PBEsol gives Li2CdF6 (space group Fm-3m, #225) a cell volume per atom of 13.0 Å^3/atom.
PBEsol predicts that HfW2Si6 (space group C222, #21) has a cell volume per atom of 14.0 Å^3/atom.
TM gives YAgTe2 (space group P-3m1) a cell volume per atom of 27.7 Å^3/atom.
rVV10 gives LiYCl4 (space group C2/m) (+1% uniaxial strain along [010]) a cell volume per atom of 24.9 Å^3/atom.
HSE06 predicts that MgSn2ZnTe4 (space group C2/m) has a cell volume per atom of 28.5 Å^3/atom.
r2SCAN gives Fe6Al3VSi2 (space group Cmmm, #65) a cell volume per atom of 11.0 Å^3/atom.
HSE06 predicts that Sc6ZnHg2Al3 (space group Cmmm, #65) has a cell volume per atom of 20.0 Å^3/atom.
PBEsol predicts that Ba3Sr (space group Pmm2, #25) has a cell volume per atom of 56.4 Å^3/atom.